Calculations on a neutral Br vacancy (V_Br) (site 1 of 2) in InSr2NaBr6 [R3] (30-atom cell) with r²SCAN yield a mean outward NN displacement Δr around the defect of -0.117 Å and a largest host-atom relaxation distance of 0.665 Å.

Calculations on Ni replacing Ru (Ni_Ru) in Al3CoRu2 [P-3m1] (1 in 12) with r2SCAN+rVV10 yield a DOS within ~0.4 eV of EF of 0.565 states/eV per atom.

Calculations on Mg6SeSTe4 [Cm] with rMS-RPBEl yield a hole effective mass mh* harmonically averaged over directions of 0.768 m_0 and a mixing enthalpy with respect to Imm2 Mg3STe2 and Imm2 Mg3SeTe2 of 0.469 meV/atom.

With SOGGA, we obtain for the (110) surface of Y3Cu [P4/mmm] (12.2 Å film) a DOS within ~0.2 eV of EF of 1.597 states/eV per atom.

Calculations on Au2Cs3Br [P4/mmm] with PET-OMat-S (machine-learned potential) (remark: without LO-TO splitting) yield a maximum zone-center phonon frequency (no LO-TO splitting) of 82 cm-1.

Calculations on Nb2ZrBaO8 (11-20) [P-3m1] (8.8 Å film) with PBEsol yield an electron work function of 5.24 eV.

Calculations on TiLaGe [P4/nmm] with HSE12s (remark: doubtful) yield a magnetization M of 0.32 μ_B/atom.

With MACE-MPA-0 (machine-learned potential), we obtain for AuBa2O2I [R-3m] a bulk elastic modulus of 39 GPa.

Calculations on Fe substituting for Cu in delafossite ScCuO2 [R-3m] (1 in 7) with r²SCAN yield an a-axis lattice constant of 3.217 Å, a unit-cell parameter c of 17.05 Å, an average of the 2 shortest interatomic distances from the doping site of 1.832 Å and a relative change in mean atomic volume of 0.206 %.

With HSE06, we obtain for Bi2AuRb2Cs3 [R-3m] a volume of 46.2 Å3/atom.

Calculations on Pd4PtNb [Cmmm] with PET-OMat-S (machine-learned potential) (remark: without LO-TO splitting) yield a maximum zone-center phonon frequency (no LO-TO splitting) of 196 cm-1.

With MS2, we obtain for MoNaO3F (0 1 0) [P21/m] (3.7 Å film) (remark: doubtful: it includes the strain energy of another functional's geometry) a surface energy per unit area of 0.31 J/m2.

Calculations on AuPd4 (0 0 1) [Immm] (20.8 Å film) with PBEsol yield an electron work function of 5.04 eV.

Calculations on Pt replacing Al (Pt_Al) in cubic titanium trialuminide (1 in 24) with r²SCAN yield a substitution energy E_sub of -2.48 eV.

Calculations on the (100) surface of AgCd2GaO4 [I-42m] (10.2 Å film) with PBEsol yield a surface energy per unit area of 1.09 J/m2.

With SOGGA, we obtain for B replacing Si (B_Si) in cadmium silicon arsenide [P-4m2] (1 in 8) a substitution energy E_sub of 1.04 eV.

Calculations on SnTa8 (1 1 0) [I4/mmm] (20.8 Å film) with LDA yield a DOS within ~0.2 eV of EF of 1.089 states/eV per atom.

With r²SCAN, we obtain for AlPtMn (11-20) [P63/mmc] (6.4 Å film) an electron work function of 4.73 eV.

Calculations on the (110) surface of MnBiO4 [I41/amd] (7.7 Å film) with r2SCAN+rVV10 yield a calculated band gap Eg of 0.00 eV.

Calculations on PdRhSc2 (1 1 0) [P4/mmm] (11.3 Å film) with vdW-DF-cx yield an electron work function of 3.36 eV.

With r²SCAN, we obtain for Fe substituting for Co in Co2In3 [P-3m1] (1 in 12) (remark: doubtful: the cells may differ in a second way, such as a distortion that only some of them made, so their differences needn't come from the stated change) a DOS within ~0.4 eV of EF of 0.542 states/eV per atom, a spin polarisation near the Fermi level of -47.15 %, a total spin moment ms of the cell of 14.72 μB and a largest atomic spin magnetic moment of 2.820 μB.

With HSE06, we obtain for CdSbO2Cl [P21/m] a closest atom–atom distance of 1.984 Å.

With r²SCAN, we obtain for Ga2Al3PSb3As [C2] (remark: doubtful) an electron effective mass of 0.19 m_0.

With HSE06, we obtain for Ta substituting for Nb in Hf2NbSb [P4/mmm] (25% Ta) a DOS within ~0.4 eV of EF of 0.494 states/eV per atom.

Calculations on Na substituting for Ba (site 2 of 2) in 9R-BaRuO3 [R-3m] (1 in 6) with HSE06 (remark: doubtful: the cell isn't fully relaxed) yield a DOS within ~0.4 eV of EF of 0.337 states/eV per atom.

Calculations on ZnCuCsSe2 [Cmme] with SCAN+rVV10 yield a calculated widest gap in the density of states around EF of 2.241 eV and a calculated HOMO-LUMO gap of 2.241 eV.

With HSE06, we obtain for Zn substituting for Cd in Rb2MgCdF6 [Fm-3m] (1 in 4) a calculated widest gap in the density of states around EF of 7.401 eV and a calculated HOMO-LUMO gap of 7.401 eV.

With HSE12s, we obtain for a neutral Hf vacancy (6-fold site) in Hf5AlSn2 [C2/c] (32-atom cell) a DOS within ~0.4 eV of EF of 0.715 states/eV per atom.

Calculations on the (11-20) surface of Zr2AlC [R-3m] (8.2 Å film) with LDA (remark: doubtful: it includes the strain energy of another functional's geometry) yield a surface energy per unit area of 2.37 J/m2.

Calculations on a neutral Si vacancy in RuPd5GeSi2 [Amm2] (36-atom cell, from the pure elements) with PBEsol yield a formation energy of 3.02 eV.

Calculations on CrNi12Ge5 [P-62m] (middle pair) with PET-OMat-S (machine-learned potential) yield a pair binding energy (negative = bound) of -0.110 eV.

With r²SCAN, we obtain for Ce3YRh4P4 [C2] an enthalpy of formation of -1.38 eV/atom.